Computed values

[r²SCAN+rVV10] a-ZrO₂, reaction Zr-O + H2S → Zr-SH + H-O of one molecule with one Zr-O bond, at one 2.23 Å bond picked for a low transition state, with the attacked Zr bonded to 6 O, and the leaving O to 4 Zr at angles of 96°, 100° and 121° to the bond (remark: barely checked against measurements; a learned potential made the glass; other bonds change too; probably about 0.2 eV too low, to judge by coupled cluster on molecules; the search is unsure in glasses with a metal; the attacked bond doesn't fully break): saddle-point energy (isolated molecule + pristine glass taken as zero) = 1.00 eV
[r²SCAN+rVV10] amorphous La2Si2O7, reaction La-O + NH3 → La-NH2 + H-O of one molecule with one La-O bond, at one 2.64 Å bond picked as typical, with the attacked La bonded to 8 O, and the leaving O to 1 Si and 3 La at angles of 94°, 98° and 113° to the bond (remark: barely checked against measurements; a learned potential made the glass; other bonds change too; probably about 0.2 eV too low, to judge by coupled cluster on molecules; the search is unsure in glasses with a metal; the attacked bond doesn't fully break; a higher saddle may lie on the way): saddle-point energy (isolated molecule + pristine glass taken as zero) = 1.67 eV, reaction barrier measured from the molecule's most stable state beside the bond = 1.57 eV
[r²SCAN+rVV10] amorphous Si-O-C network in which 9% of the atoms are C and none are H (model stoichiometry Si₄₂C₁₀O₆₄), reaction Si-C + HCl → Si-Cl + H-C of one molecule with one Si-C bond, at one 1.89 Å bond picked as typical, with the attacked Si bonded to 3 O and 1 C, and the leaving C to 4 Si at angles of 107°, 114° and 117° to the bond (remark: barely checked against measurements; the glass is a bond-switching model; probably about 0.2 eV too low, to judge by coupled cluster on molecules): saddle-point energy (isolated molecule + pristine glass taken as zero) = 2.71 eV, reaction barrier measured from the molecule's most stable state beside the bond = 1.79 eV
[PBE0-D3(BJ) on r²SCAN+rVV10 geometries] a-ZrSiO₄, reaction Si-O + H2 → Si-H + H-O of one molecule with one Si-O bond, at one 1.67 Å bond picked for a low product, with the attacked Si bonded to 4 O, and the leaving O to 1 Si and 2 Zr at angles of 98° and 105° to the bond (remark: barely checked against measurements; a learned potential made the glass; probably about 0.2 eV too low, to judge by coupled cluster on molecules; the search is unsure in glasses with a metal): saddle-point energy (isolated molecule + pristine glass taken as zero) = 1.69 eV, reaction barrier measured from the molecule's most stable state beside the bond = 1.80 eV
[r²SCAN on r²SCAN+rVV10 geometries] amorphous SiO₂ (OH/Si = 1/6, modeled as Si₃₆O₇₅H₆), reaction Si-OH + HBr → Si-Br + H2O of one molecule with one Si-OH bond, at one 1.61 Å bond picked as typical, with the attacked Si bonded to 4 O, and the leaving O to 1 H and 1 Si at an angle of 125° to the bond (remark: barely checked against measurements; the glass is a bond-switching model; probably about 0.2 eV too low, to judge by coupled cluster on molecules; a higher saddle may lie on the way): saddle-point energy (isolated molecule + pristine glass taken as zero) = 1.39 eV, reaction barrier measured from the molecule's most stable state beside the bond = 1.44 eV
[PBE0-D3(BJ) on r²SCAN+rVV10 geometries] a-Hf₂Si₂O₅N₂, reaction Hf-O + H2 → Hf-H + H-O of one molecule with one Hf-O bond, at one 1.96 Å bond picked for a low transition state, with the attacked Hf bonded to 4 O and 2 N, and the leaving O to 1 Si and 1 Hf at an angle of 131° to the bond (remark: barely checked against measurements; a learned potential made the glass; probably about 0.2 eV too low, to judge by coupled cluster on molecules; the search is unsure in glasses with a metal; the attacked bond doesn't fully break): saddle-point energy (isolated molecule + pristine glass taken as zero) = 0.88 eV, reaction barrier measured from the molecule's most stable state beside the bond = 0.69 eV
[r²SCAN on r²SCAN+rVV10 geometries] SiOCN glass (H atomic fraction 11%, model stoichiometry Si₄₀O₄₀N₁₈C₁₀H₁₄), reaction Si-O + CH3OH → Si-OCH3 + H-O of one molecule with one Si-O bond, at one 1.64 Å bond picked as typical, with the attacked Si bonded to 2 O and 2 C, and the leaving O to 2 Si at an angle of 120° to the bond (remark: barely checked against measurements; the glass is a bond-switching model; other bonds change too; probably about 0.2 eV too low, to judge by coupled cluster on molecules; the attacked bond doesn't fully break): saddle-point energy (isolated molecule + pristine glass taken as zero) = 2.38 eV, reaction barrier measured from the molecule's most stable state beside the bond = 2.79 eV
[ωB97M-V//r²SCAN+rVV10] α-cristobalite SiO2(101) with 4.9 single silanols per nm², etch step (*O)2SiF2 + HF(g) + H2O(g) → (*O)SiF3 + *OH + H2O(g) (HF breaking the Si-O back bond, with H2O as the proton's relay; once the site has reacted with 1 HF), 1.63 nm² cell (remark: r2SCAN+rVV10 missed its lab check on barriers; the saddle may be that of another motion): TS energy relative to separated reactants = -0.33 eV, reverse barrier from the adsorbed products = 0.60 eV
[rev-vdW-DF2 on r²SCAN+rVV10 geometries] porous carbon-doped oxide (SiCOH) with a methyl-to-silicon ratio of 2:3 (Si₂₇C₁₈O₄₅H₅₄ supercell), reaction Si-CH3 + CH3OH → Si-OCH3 + CH4 of one molecule with one Si-CH3 bond, at one 1.84 Å bond picked for a low transition state, with the attacked Si bonded to 3 O and 1 C, and the leaving C to 3 H and 1 Si at angles of 110°, 111° and 111° to the bond (remark: barely checked against measurements; the glass is a bond-switching model; probably about 0.2 eV too low, to judge by coupled cluster on molecules): saddle-point energy (isolated molecule + pristine glass taken as zero) = 1.47 eV, reaction barrier measured from the molecule's most stable state beside the bond = 1.98 eV
[rev-vdW-DF2 on r²SCAN+rVV10 geometries] amorphous LaAlO3, reaction La-O + H2 → La-H + H-O of one molecule with one La-O bond, mean over 3 typical bonds (remark: barely checked against measurements; a learned potential made the glass; probably about 0.2 eV too low, to judge by coupled cluster on molecules; the search is unsure in glasses with a metal; at some sites the attacked bond doesn't fully break; at some sites it includes a lasting rearrangement of the glass): saddle-point energy (isolated molecule + pristine glass taken as zero) = 1.93 eV
[r²SCAN+rVV10] β-Si₃N₄(0001) surface with 6.0 OH groups and 6.0 NH groups per nm², etch step (*N)SiF3 + HF(g) + H2O(g) → *NH + H2O(g) + SiF4(g) (HF breaking the last Si-N back bond, with H2O as the proton's relay; once the site has reacted with 2 HF), 1.50 nm² cell (remark: this method missed its lab check on barriers; the reference surface relaxed to a lower form; the surface is metastable, as it has a lower form): barrier height relative to the separated reactants = 0.00 eV, reverse barrier from the adsorbed products = 1.68 eV
[r²SCAN+rVV10] organosilicate glass (SiCOH) with one methyl group to each Si (modelled as Si22C22O33H66), reaction Si-O + H2S → Si-SH + H-O of one molecule with one Si-O bond, at one 1.65 Å bond picked for a low product, with the attacked Si bonded to 3 O and 1 C, and the leaving O to 2 Si at an angle of 128° to the bond (remark: barely checked against measurements; the glass is a bond-switching model; probably about 0.2 eV too low, to judge by coupled cluster on molecules): saddle-point energy (isolated molecule + pristine glass taken as zero) = 1.69 eV, reaction barrier measured from the molecule's most stable state beside the bond = 1.93 eV
[PBE0-D3(BJ) on r²SCAN+rVV10 geometries] PSG with a cation fraction P/(P + Si) of 1/9 (model Si₃₂P₄O₇₄), reaction P=O + H2 → P(H)-OH of one molecule with one P=O bond, at one 1.45 Å bond picked as typical, with the attacked P bonded to O at 1.45, O at 1.55, O at 1.58 and O at 1.58 Å, and the double bond's O to 1 P (remark: barely checked against measurements; the glass is a bond-switching model; probably about 0.2 eV too low, to judge by coupled cluster on molecules): saddle-point energy (isolated molecule + pristine glass taken as zero) = 2.17 eV, reaction barrier measured from the molecule's most stable state beside the bond = 2.31 eV
[r²SCAN+rVV10] borophosphosilicate glass with a 3:2:14 molar ratio of boron to phosphorus to silicon (model composition Si₂₈B₆P₄O₇₅), reaction Si-O + CH3OH → Si-OCH3 + H-O of one molecule with one Si-O bond, at one 1.6 Å bond picked as typical, with the attacked Si bonded to 4 O, and the leaving O to 2 Si at an angle of 138° to the bond (remark: barely checked against measurements; the glass is a bond-switching model; probably about 0.2 eV too low, to judge by coupled cluster on molecules; a higher saddle may lie on the way): saddle-point energy (isolated molecule + pristine glass taken as zero) = 1.68 eV, reaction barrier measured from the molecule's most stable state beside the bond = 1.59 eV
[r²SCAN on r²SCAN+rVV10 geometries] a-WO₃, reaction W-O + HCl → W-Cl + H-O of one molecule with one W-O bond, at one 1.93 Å bond picked as typical, with the attacked W bonded to 6 O, and the leaving O to 2 W at an angle of 109° to the bond (remark: barely checked against measurements; a learned potential made the glass; its cells are open ones, with large voids; probably about 0.2 eV too low, to judge by coupled cluster on molecules; the search is unsure in glasses with a metal; the attacked bond doesn't fully break): saddle-point energy (isolated molecule + pristine glass taken as zero) = 0.81 eV, reaction barrier measured from the molecule's most stable state beside the bond = 1.04 eV
[rev-vdW-DF2 on r²SCAN+rVV10 geometries] a-La₂O₃, reaction La-O + H2 → La-H + H-O of one molecule with one La-O bond, lowest found in a search over such bonds (remark: barely checked against measurements; a learned potential made the glass; probably about 0.2 eV too low, to judge by coupled cluster on molecules; the search is unsure in glasses with a metal; not counting bonds whose product is barely a minimum; the attacked bond doesn't fully break): saddle-point energy (isolated molecule + pristine glass taken as zero) = 0.18 eV